First-principles data

reaction Ru(EtCp)2* → Ru(cyclo[C(CHCH3)CHCHCHCH])(EtCp)* + H* on Al-terminated RuAl(100) precovered with 2.5 CH3 per nm², surface cell area 1.61 nm² by harmonic transition-state theory on optB88-vdW//rev-vdW-DF2 (remark: the same calculation in rev-vdW-DF2 missed its lab check on clean surfaces' barriers; any barrier to entering the layer is left out; may be too fast, as any rise to the separated fragments isn't counted) → log10 of the reaction probability per collision from the gas (300 °C, if the layer doesn't block it) -5.5
the reaction AlCl3* → AlCl2* + Cl* on Al/Sc-terminated Al3Sc(111) precovered with 3.0 (Cp) per nm², 2.03 nm² cell by harmonic transition-state theory on RPBE//rev-vdW-DF2 (remark: the saddle has no imaginary mode on a rigid slab; the surface itself rearranges; may include a further rebuilding of the surface; may be too fast, as any rise to the separated fragments isn't counted) → log10 of the reaction probability per collision from the gas (300 °C, if the layer doesn't block it) -8.7
the reaction Rh(hfac)(CO)2* → Rh(hfac)(CO)* + CO* on Rh(111) precovered with 7.6 O per nm², 1.57 nm² cell, hfac: hexafluoroacetylacetonate by harmonic transition-state theory on r2SCAN+rVV10//rev-vdW-DF2 (remark: the same calculation in rev-vdW-DF2 missed its lab check on clean surfaces' barriers; the layer has a lower arrangement that the search missed; the layer rearranges into a higher form than its reference, and a lower one may exist; the search may have missed a lower arrangement of the layer; the slab's lower magnetic state isn't used; may be too fast, as any rise to the separated fragments isn't counted) → log10 of the reaction probability per collision from the gas (300 °C, if the layer doesn't block it) 0.0
CoH(PF3)4* → Co(PF3)4* + H* on I-precovered Co/Si-terminated CoSi(100) (3.8 I/nm²), surface cell area 1.56 nm² by harmonic transition-state theory on r2SCAN+rVV10//rev-vdW-DF2 (remark: the same calculation in rev-vdW-DF2 missed its lab check on clean surfaces' barriers; the search may have missed a lower arrangement of the layer; any barrier to entering the layer is left out; the slab's lower magnetic state isn't used; may be too fast, as any rise to the separated fragments isn't counted) → log10 of the reaction probability per collision from the gas (300 °C, if the layer doesn't block it) -4.4
MoO2I2* → MoOI2* + O* on Mo(321) already carrying 12.6 × 10¹⁴ NH/cm², surface cell area 1.11 nm² by harmonic transition-state theory on r2SCAN+rVV10//rev-vdW-DF2 (remark: the same calculation in rev-vdW-DF2 missed its lab check on clean surfaces' barriers; the barrier may be too high, as the path starts above the reactants' lowest state; the layer rearranges into a higher form than its reference, and a lower one may exist; may be too fast, as any rise to the separated fragments isn't counted) → log10 of the reaction probability per collision from the gas (300 °C, if the layer doesn't block it) 0.0
the reaction HCOOH* → CHOH* + O* on Ru(0001) precovered with 2.0 CH2CHCHCH2 per nm², 1.02 nm² cell by harmonic transition-state theory on rev-vdW-DF2 (remark: this method missed its lab check on clean surfaces' barriers; any barrier to entering the layer is left out) → log10 of the reaction probability per collision from the gas (300 °C, if the layer doesn't block it) -4.0
the reaction Si2H6* → 2 SiH3* on Ni/Si-terminated NiSi(111) precovered with 1.9 Me-amd per nm², 1.54 nm² cell, Me-amd: N,N'-dimethylacetamidinate by harmonic transition-state theory on optB88-vdW//rev-vdW-DF2 (remark: the same calculation in rev-vdW-DF2 missed its lab check on clean surfaces' barriers; the search may have missed a lower arrangement of the layer; the barrier may be far too high, as the top wasn't joined to the reactant; getting through the layer probably has a higher barrier; no saddle, as the path falls straight to the products) → log10 of the reaction probability per collision from the gas (300 °C, if the layer doesn't block it) -5.7
reaction SiH3N(CH3)2* → SiH2N(CH3)2* + H* on Si-terminated IrSi(011) (axes b < a < c) precovered with 3.8 PF3 per nm², surface cell area 1.57 nm² by harmonic transition-state theory on rev-vdW-DF2 (remark: this method missed its lab check on clean surfaces' barriers; the layer rearranges into a higher form than its reference, and a lower one may exist; any barrier to entering the layer is left out; may be too fast, as any rise to the separated fragments isn't counted) → log10 of the reaction probability per collision from the gas (300 °C, if the layer doesn't block it) -3.8
Si3H8* → SiH3SiH2SiH2* + H* on Si-terminated C54-TiSi2(111) with 5.9 I/nm² preadsorbed, surface cell area 1.36 nm² by harmonic transition-state theory on RPBE//rev-vdW-DF2 (remark: the layer has a lower arrangement that the search missed; the layer rearranges into a higher form than its reference, and a lower one may exist; any barrier to entering the layer is left out) → log10 of the reaction probability per collision from the gas (300 °C, if the layer doesn't block it) -19.0
Al(CH3)3(ads) → Al(CH3)2(ads) + CH3(ads) on Al3Ta(110) (Al termination, F precoverage 15.1 nm⁻²), surface cell area 1.4 nm² by harmonic transition-state theory on r2SCAN+rVV10//rev-vdW-DF2 (remark: the same calculation in rev-vdW-DF2 missed its lab check on clean surfaces' barriers; the layer has a lower arrangement that the search missed; the surface itself rearranges; counts from the reactant's rearranged layer; the top may be too high, as its layer is in a higher form than the reactant's; the search may have missed a lower arrangement of the layer; may include a further rebuilding of the surface; the path may rise further; any barrier to entering the layer is left out; only an estimate, as no saddle converged; may be too fast, as any rise to the separated fragments isn't counted) → log10 of the reaction probability per collision from the gas (300 °C, if the layer doesn't block it) 0.0
decomposition of surface-bound SiH2Cl2 to surface-bound SiHCl2 and H on Si-terminated PtSi(011) (b < a < c) bearing an Pt precoverage of 17.7 per nm², surface cell area 1.58 nm² by harmonic transition-state theory on optB88-vdW//rev-vdW-DF2 (remark: the same calculation in rev-vdW-DF2 missed its lab check on clean surfaces' barriers) → log10 of the reaction probability per collision from the gas (300 °C) 0.0
SiH2Cl2* dissociation into SiHCl2* and H* on Si-terminated TaSi2(10-12) with 17.7 preadsorbed Ta atoms per nm², surface cell area 1.53 nm² by harmonic transition-state theory on optB88-vdW//rev-vdW-DF2 (remark: the same calculation in rev-vdW-DF2 missed its lab check on clean surfaces' barriers; the layer has a lower arrangement that the search missed; the barrier may be far too high, as the path may not begin at the reactant's lowest pose; the saddle is mainly another motion than the bond's breaking; further bonds break past the saddle) → log10 of the reaction probability per collision from the gas (300 °C) 0.0
TiF4* → TiF3* + F* step on Al-terminated Al3Ti(110) at a CH3CH(CH2)CH3 precoverage of 3.6 nm⁻², surface cell area 1.4 nm² by harmonic transition-state theory on RPBE//rev-vdW-DF2 (remark: the saddle has no imaginary mode on a rigid slab; the layer rearranges into a higher form than its reference, and a lower one may exist; may be too fast, as any rise to the separated fragments isn't counted) → log10 of the reaction probability per collision from the gas (300 °C, if the layer doesn't block it) -15.9
the reaction SiH2I2* → SiH2I* + I* on Si-terminated NbSi2(10-12) precovered with 7.8 CH3 per nm², 1.53 nm² cell by harmonic transition-state theory on optB88-vdW//rev-vdW-DF2 (remark: the same calculation in rev-vdW-DF2 missed its lab check on clean surfaces' barriers; the saddle has no imaginary mode on a rigid slab; the surface itself rearranges; the layer rearranges into a higher form than its reference, and a lower one may exist; may include a further rebuilding of the surface; any barrier to entering the layer is left out; an earlier saddle may be higher) → log10 of the reaction probability per collision from the gas (300 °C, if the layer doesn't block it) -8.9
reaction Ir(C2H4)2(acac)* → Ir(C2H4)2* + acac* on Ir(211) precovered with 2.2 Si per nm², 1.82 nm² cell, acac: acetylacetonate by harmonic transition-state theory on rev-vdW-DF2 (remark: this method missed its lab check on clean surfaces' barriers; may be too fast, as any rise to the separated fragments isn't counted) → log10 of the reaction probability per collision from the gas (300 °C) 0.0
SiHCl3* → SiHCl2* + Cl* on tetragonal MoSi2(112), Si-terminated, 2.4 (CH3)3CN nm⁻² precoverage, surface cell area 1.65 nm² by harmonic transition-state theory on RPBE//rev-vdW-DF2 (remark: the barrier may be too low, as DFT didn't follow the whole path) → log10 of the reaction probability per collision from the gas (300 °C, if the layer doesn't block it) -27.9